DFT results

1. H_i near the interfaces of HfO2 with a SiO2 interlayer on Si(110), 0.6 Å into Si from interface 1, upper Si(110)/SiO2 interface, 1 Si bonds at q = +1, 1 Si bonds at q = -1: TASK (remark: one site in one model; a metastable level in HSE06; its depth differs with its charge; the same calculation in HSE06 missed its lab check) 0/-1 trap level above the silicon valence band edge 0.53 eV
2. O vacancy with added 2 H near the interface of SiO2 on Si(001) (model 2), 0.2 Å from interface 1 on the amorphous SiO2 side: HISS (remark: one site in one model; one charge is only metastable; the same calculation in HSE06 missed its lab check) +2/+1 trap level above the silicon valence band edge -0.30 eV, +2/0 trap level above the silicon valence band edge -0.96 eV, +1/0 trap level above the silicon valence band edge -1.62 eV